Computed values

Calculations on a free-standing (100) film of 6 cation layers cut from brookite (Pbca) TiO2 (indexed on a 9.2 × 5.4 × 5.1 Å cell, with 4 H2O taken up on each face per 28 Å² cell) with r²SCAN+rVV10 (remark: not checked against measurements) yield a σ_surf along the 5.12 Å cell vector (tension-positive convention) of -3.62 N/m, a surface stress σs perpendicular to the 5.12 Å cell vector (negative if compressive) of -0.08 N/m and a magnitude of the surface shear stress along the 5.12 Å cell edge of 0.00 N/m.